First-principles data

At the r2SCAN meta-GGA level, monoclinic Sr2AgGaF8 (space group C2/m, #12) (remark: elastically unstable) shows a theoretical density of 4.52 g/cm^3.

According to r2SCAN meta-GGA, Ti<sub>3</sub>MnPd<sub>4</sub> intermetallic (space group P4/mmm) (remark: elastically unstable) has a theoretical density of 8.48 g/cm^3.

At the r2SCAN meta-GGA level, bismuth sulfate (space group R-3) shows a theoretical density of 4.07 g/cm^3. As measured, Bi2(SO4)3 (phase not stated) has a density of 5.08 g/cm³.

According to r2SCAN+rVV10, K<sub>2</sub>SbBr<sub>5</sub> (space group C2) has a theoretical density of 3.09 g/cm^3.

According to r2SCAN meta-GGA, TiSb(PO<sub>4</sub>)<sub>3</sub> (space group R3c) has a theoretical density of 3.27 g/cm^3.

According to r2SCAN meta-GGA, LaAu4Al4 (space group P42/nmc) (remark: elastically unstable) has a theoretical density of 9.86 g/cm^3.

According to r2SCAN meta-GGA, YNi2Sn3 (space group I4/mmm) has a theoretical density of 7.58 g/cm^3.

At the r2SCAN+U level, CrVW<sub>2</sub>O<sub>8</sub> (chromium vanadium tungsten oxide) (space group Cmmm) shows a theoretical density of 7.67 g/cm^3.